MgHgZn$_{2}$S$_{4}$(11-20) surface (R3m, #160), 9.8 Å film / HSE / theoretical E$_{g}$^dir: 2.712 eV
CaCl2 (P42/mnm), (101) surface, 13.9 Å film / HSEsol / theoretical E$_{g}$^dir: 6.323 eV [observed: bulk CaCl2 (Pnnm): band gap = 10.5 eV (single crystal, XPS and quantum yield)]
Ag$_{2}$SiTe$_{3}$(0 1 0) surface (P2$_{1}$/c, #14), 10.9 Å film / EV93 / theoretical E$_{g}$^dir: 0.995 eV
Na$_{2}$CdSiSe$_{4}$(1 0 0) surface (I-4, #82), 13.4 Å film / HSEsol / theoretical E$_{g}$^dir: 2.884 eV
AgTeI (C2/m) / HISS+SOC / theoretical E$_{g}$^dir: 1.143 eV
GaAl$_{2}$P$_{3}$(10-10) surface (P31m, #157), 11.6 Å film / r²SCAN+D3(BJ)-ATM / theoretical E$_{g}$^dir: 2.099 eV
PbSnS$_{2}$, slab cut parallel to the (10-10) plane, about 8 Å thick ({211} on the underlying cubic axes), with Zn for the outermost Pb / HSE / theoretical E$_{g}$^dir: 0.994 eV
RuOsTe$_{4}$(1 1 0) surface (P2/m, #10), 9.6 Å film / HISS+SOC / theoretical E$_{g}$^dir: 1.248 eV